crystal & symmetry & case & functional & remark & result \\
\hline
the aqueous equilibrium [WO3(OH)]⁻ + H3PO4 + H2O ⇌ [WO2(HPO4)(OH)(H2O)2]⁻ & - & ligand, in any protonation state: phosphate & ωB97M-V/SMD//B3LYP-D4 with no outer waters & not checked against measurements, and ωB97M-V/SMD's mean absolute error on binding constants is 8.1 log units & log10 of the equilibrium constant at 25 °C 4.0; standard Gibbs energy of reaction at 25 °C -23.1 kJ/mol \\
ZnO(0001) (wurtzite, hydroxylated, 5.6 bridging OH/nm²) & - & surface O atom (bonded to H and Zn, and to B of the adsorbate; 0.7 Å above the adsorbate-free surface's top heavy atom) beside reacted BCl3 (split into BCl (on O) and 2 × Cl (on Zn)), adsorbed at an areal density of 0.92/nm² & PBEsol ΔSCF on r2SCAN+rVV10 geometries & its lab check passed, but had no case like this; the slab has an unscreened polarization field; the slab's own field lowers the top's lines by roughly 0.2 eV against the substrate's; other products may be lower & core-level O 1s binding energy (from the vacuum level of the adsorbate-free surface, calibrated to one measured line) 536.87 eV; core-level O 1s binding-energy shift (relative to the substrate's own line) 3.35 eV \\
HfN & Fm-3m & vacancy-assisted Ru migration, occupying the N lattice site, associated with a missing N atom & r2SCAN meta-GGA & - & Bader charge of Ru (at the transition state) -1.65 e; magnetic moment of Ru (at the transition state) 0.0 μB; relaxation volume (at the transition state) 22.0 Å³; shortest Ru-N distance (at the transition state) 2.05 Å; shortest Ru-Hf distance (at the transition state) 2.38 Å \\
α-Al2O3 & R-3c & C on O's site, charge +1, spin 1/2, about C1 symmetry, nucleus: O with 1 C at 1.56 Å and 3 Al at 1.86 to 2.06 Å, 1.56 Å from the atom with the most spin & HSE06 hybrid DFT & this charge is never the stable one & isotropic ¹⁷O hyperfine coupling a -2.73 MHz; axial ¹⁷O hyperfine coupling b (A∥ = a + 2b) -6.52 MHz; quadrupole coupling eQVzz/h of ¹⁷O -8.49 MHz; field-gradient asymmetry η 0.37; net spin on the atom (in its Voronoi cell) 0.027 electrons; net p spin on the atom (in its PAW sphere) 0.014 electrons \\
polar orthorhombic (Pca21) HfO2 with Ca on 3.12% of the cation sites and compensating vacancies on 1.56% of the O sites & - & (001) film at 0% biaxial strain, one quasi-random Hf31CaO63 cell, uniform polarization reversal with oxygen crossing the cation planes, through Pbcm & DFT (PBEsol) & not checked against measurements & switching barrier 169.5 meV per formula unit; energy of the reversed state relative to the start, with the dopants left in place -0.1 meV per formula unit; spontaneous polarization (half the charge switched along c) 66.3 μC/cm² \\
am-InGaZnO4 & - & O atom (neighbours Ga at 1.92 Å (which has 4 O), Zn at 1.98 Å (5 O), In at 2.23 Å (5 O), In at 2.35 Å (5 O); 2.49 Å from the defect) at interstitial H (charge -1; as H on metal; nearest metals In at 1.9 Å, Ga at 2.0 Å, Zn at 2.6 Å, Ga at 3.1 Å and Zn at 3.4 Å) & r2SCAN meta-GGA & not checked against measurements; a learned potential made the glass; usually not the lowest form at this charge; without the cell's charged background, about 0.2 eV higher per unit of positive charge; with the core hole its sign may differ & initial-state O 1s binding-energy shift (relative to its element's mean in the defect-free film) -0.32 eV; initial-state O 1s binding-energy shift (relative to the same atom without the defect) -0.52 eV \\
nitrogen in-diffusion at Rh(111) & - & from the most stable adsorbed state of N to its most stable absorbed state at depth ≤ 2.15 Å, at 1.8 atoms/nm² & RPBE on rescaled rev-vdW-DF2 geometries & - & overall barrier (without zero-point energy) 1.42 eV \\
monoclinic Hf0.5Zr0.5O2, space group P21/c, doped with yttrium (6.25% of cation sites) and containing 1.56% compensating oxygen vacancies & - & in-plane cell vectors of the polar phase's (001) plane scaled by -2% biaxial strain, own orientation of lowest energy, one special quasi-random Hf15Zr15Y2O63 cell & HSE06 on r2SCAN+rVV10 geometries & not checked against measurements & calculated band gap (counting any defect levels) 5.3 eV \\
free-standing Hf0.5Zr0.5O2 slab (parent phase: tetragonal P42/nmc, orientation: (100), cation layers: 8) & - & indexed with a = 3.6 Å, b = 3.6 Å, c = 5.2 Å, Hf and Zr on alternating planes, each surface with 1 NH in place of O per 37 Å² & HSE06 on r2SCAN+rVV10 geometries & not checked against measurements; the film left that phase as it relaxed, and what it became depends on the search; sensitive to the arrangement of H; the k-mesh can miss a band edge & ionisation energy (mean of both faces) 5.87 eV; electron affinity (mean of both faces) 1.19 eV; calculated band gap (counting any surface states) 4.7 eV \\
gas-phase dissociative ionization e⁻ + GeHEt3 → GeEt3⁺ + H + 2 e⁻ & - & - & ωB97M-V//ωB97X-D3(BJ) & not checked against measurements & thermochemical threshold energy at 0 K 9.62 eV \\
gas-phase dissociation GeMe3(NCO) → GeMe2(NCO) + CH3 & - & - & B2GP-PLYP-D3(BJ)//ωB97X-D3(BJ) & not checked against measurements & bond dissociation energy at 0 K 3.39 eV \\
AlIr & Pm-3m & Cu randomly substituted for Al, 6% of Al sites, equivalent to 2.8 per 100 total lattice sites & r2SCAN on PBEsol geometries & - & density of states at the Fermi level 0.15 states/(eV atom) \\
gaseous Mg(EtCp) & - & name: (ethylcyclopentadienyl)magnesium & CCSD(T)//ωB97X-D3(BJ) & not checked against measurements & vertical ionization energy 6.65 eV; adiabatic ionization energy 6.42 eV; vertical electron affinity 0.81 eV; adiabatic electron affinity 1.09 eV; anion vertical detachment energy 1.37 eV \\
CH3N(C)CH2CH2N(CH2)CH3 adsorbed on the Al/Co termination of CoAl(110) & - & - & RPBE//rev-vdW-DF2 & the same calculation in rev-vdW-DF2 missed its lab check & formation energy (against CH4(g), NH3(g) and H2(g)) 7.85 eV \\
gas-phase ligand exchange Rh(acac)(cod) + BH3 → RhH(cod) + BH2OC(CH3)(CHC(CH3)(O)) & - & acac: acetylacetonate, cod: 1,5-cyclooctadiene & transition-state theory with Eckart tunneling on ωB97M-V//ωB97X-D3(BJ) & not checked against measurements; a lower saddle may exist; overstated, as the saddle lies below the reactants & log10 of the rate constant in cm³ molecule⁻¹ s⁻¹ (100 °C, high-pressure limit) -13.8; log10 of the rate constant in cm³ molecule⁻¹ s⁻¹ (200 °C, high-pressure limit) -13.7; log10 of the rate constant in cm³ molecule⁻¹ s⁻¹ (300 °C, high-pressure limit) -13.7; log10 of the rate constant in cm³ molecule⁻¹ s⁻¹ (400 °C, high-pressure limit) -13.6 \\
V_O with added H near the a-HfO2/a-InGa3Zn2O8 interface & - & a-HfO2 side of interface 1, d = 1.0 Å & HSE06 hybrid DFT & one site in one model; includes a wider rearrangement of the stack; a lower structure may be missing; the passivant doesn't stay bonded at the defect; not checked against measurements & passivation reaction energy (negative if exothermic) exchanging atoms with H2 molecules (Fermi level at mid-gap of amorphous InGa3Zn2O8) -1.68 eV \\